Calculated properties

PBEsol gives Nb substituting for V in TiVO4 in Cmmm (1 in 4) a substitution energy of -1.35 eV. PBE predicts that Zn$_{\mathrm{Al}}$ in Ti$_6$InAlC$_2$ in #123 (1-in-4 replacement) (remark: doubtful: it includes the strain energy of another functional's geometry) has a substitution energy of 0.29 eV. r2SCAN+SOC gives Pb$_{\mathrm{Ge}}$ in W$_2$MoGeSi$_5$ in #1 (1-in-4 replacement) (remark: doubtful: it includes the strain energy of another functional's geometry) a substitution energy of 3.05 eV. PBEsol predicts that Ga$_{\mathrm{Zn}}$ in stannite-type Cu$_2$ZnSnS$_4$ (1-in-4 replacement) has a substitution energy of 0.56 eV. MACE-MPA-0+D3(BJ) (machine-learned potential) gives O$_{\mathrm{Cl}}$ in BeCl$_2$ in #15 (1-in-20 replacement) a substitution energy of 0.43 eV. SevenNet-l3i5+D3(BJ) (machine-learned potential) gives As$_{\mathrm{Te}}$ (site 2 of 3) in ordered WSe$_{1.25}$Te$_{0.75}$ in #156 (1-in-9 replacement) a substitution energy of -0.09 eV. MACE-MPA-0 (machine-learned potential) gives P$_{\mathrm{As}}$ (8-fold site) in RbCd$_4$As$_3$ in #166 (1-in-12 replacement) a substitution energy of 0.25 eV. SevenNet-0+D3(BJ) (machine-learned potential) gives Se$_{\mathrm{P}}$ in In$_3$PAs$_2$ in #25 (1-in-4 replacement) a substitution energy of -0.48 eV. AM05 gives In$_{\mathrm{Li}}$ in LiAuSn$_2$ in #164 (1-in-9 replacement) (remark: doubtful: it includes the strain energy of another functional's geometry) a substitution energy of 0.65 eV. PET-MAD-S 1.6 (machine-learned potential) predicts that Sn substituting for Ga in GaAs in P-3m1 (1 in 18) has a substitution energy of 0.21 eV. PET-OMat-S (machine-learned potential) predicts that P$_{\mathrm{C}}$ (next to 4 Mo) in MoSiC$_2$ in #156 (1-in-16 replacement) has a substitution energy of -0.24 eV. PBEsol predicts that Al substituting for Si in Cs2SiSe4 in P-1 (1 in 4) has a substitution energy of 0.28 eV. SevenNet-0+D3(BJ) (machine-learned potential) predicts that Sc substituting for In in InGa3Al2N6 in P-4m2 (1 in 4) has a substitution energy of -3.50 eV. PBE predicts that Ti$_{\mathrm{Zr}}$ in t-ZrO$_2$ (1-in-8 replacement) (remark: doubtful: it includes the strain energy of another functional's geometry) has a substitution energy of 1.23 eV. SevenNet-l3i5 (machine-learned potential) gives W$_{\mathrm{Hf}}$ in HfTa$_2$C$_3$ in #164 (1-in-4 replacement) a substitution energy of 2.71 eV. revPBE+D3(BJ) gives Zn$_{\mathrm{Al}}$ in ordered AlAs$_{0.75}$P$_{0.25}$ in #215 (1-in-16 replacement) (remark: doubtful) a substitution energy of 1.34 eV. PBEsol gives Hf$_{\mathrm{Ti}}$ in LiLaTi$_2$O$_6$ in #25 (1-in-8 replacement) a substitution energy of -0.54 eV. PET-MAD-S 1.6 (machine-learned potential) gives Bi$_{\mathrm{Ge}}$ in ThGeSe in #139 (1-in-10 replacement) a substitution energy of 0.39 eV. SevenNet-l3i5 (machine-learned potential) gives Ga substituting for Si in SiGe11 in P3m1 (1 in 4) a substitution energy of 0.09 eV. PBE+D3 predicts that Te$_{\mathrm{P}}$ in zinc-blende AlP (1-in-16 replacement) (remark: doubtful: it includes the strain energy of another functional's geometry) has a substitution energy of 1.42 eV. PBE+D3(BJ) gives S$_{\mathrm{Se}}$ (site 1 of 3) in ordered BiTe$_{0.5}$Se$_{0.5}$ in #156 (1-in-9 replacement) (remark: doubtful) a substitution energy of -0.03 eV. SevenNet-l3i5+D3(BJ) (machine-learned potential) gives In$_{\mathrm{Cd}}$ (next to 3 Se and 1 Te) in Cd$_3$Hg$_3$Se$_2$Te$_4$ in #156 (1-in-9 replacement) a substitution energy of 0.19 eV. optB88-vdW gives Ge substituting for Si (next to 1 Co, 6 Ni and 6 Si) in CoNi3Si4 in R3 (1 in 16) (remark: doubtful: it includes the strain energy of another functional's geometry) a substitution energy of 0.62 eV. LDA predicts that Ge$_{\mathrm{Sb}}$ in K$_5$CuSb$_2$ in #166 (+1.2% biaxial strain in the (0001) plane (indexed on the ordered cell), 1 in 8) (remark: doubtful: it includes the strain energy of another functional's geometry) has a substitution energy of 1.94 eV. r2SCAN+D3(BJ) gives Ga$_{\mathrm{Si}}$ in Si$_4$C$_3$Ge in #215 (1-in-32 replacement) a substitution energy of 0.95 eV. PBE gives Zn$_{\mathrm{Al}}$ in IrAl$_2$ in #123 (1-in-16 replacement) a substitution energy of 0.32 eV. r2SCAN gives Zn$_{\mathrm{Au}}$ in Heusler LuAu$_2$In (1-in-16 replacement) a substitution energy of 0.77 eV. PET-MAD-S 1.6 (machine-learned potential) gives Nb substituting for W in WO3 in P-421m (1 in 8) a substitution energy of -0.21 eV. PBEsol predicts that S$_{\mathrm{As}}$ in B$_2$NAs in #115 (1-in-8 replacement) (remark: doubtful: it includes the strain energy of another functional's geometry) has a substitution energy of -0.37 eV. PET-OMAD-S (machine-learned potential) predicts that S substituting for Bi in zinc-blende GaBi in F-43m (1 in 16) has a substitution energy of -0.71 eV. PET-OMat-S (machine-learned potential) predicts that Cl substituting for Se (site 1 of 3) in W2Se3Te in P-3m1 (1 in 18) (remark: doubtful: it includes the strain energy of another functional's geometry) has a substitution energy of 0.57 eV. r2SCAN predicts that Hg$_{\mathrm{Ga}}$ in FeSi-type PtGa (1-in-16 replacement) (remark: doubtful: it includes the strain energy of another functional's geometry) has a substitution energy of 1.92 eV.